According to DFT (PBEsol), tetragonal AuPdNi2 in I-4m2 has an average distance from each atom to its closest neighbor of 2.625 angstrom, a cell length a of 3.713 angstrom, a c of 7.652 angstrom and an average distance from the Au site to its 12 nearest neighbors of 2.652 angstrom.
According to DFT (PBEsol), monoclinic ordered Sn0.5Si0.5O2 in P2 (lattice fixed to that of TiSiO4) has a calculated energy gap of 2.7 eV.